r²SCAN with HSE06 band edges predicts that interstitial H in AuGaS2 (Cc) (remark: further charges may be stable) has a zero-phonon line energy E_ZPL for capture of a hole by the defect with charge -1 of 1.30 eV, a lattice reorganization energy λ (h⁺ capture, initial q = -1) of 0.83 eV, an average phonon energy ⟨ħω⟩ for hole trapping at a defect of charge -1 of 77 meV and a ΔEb (classical, nonradiative hole capture, q = -1) of 0.07 eV.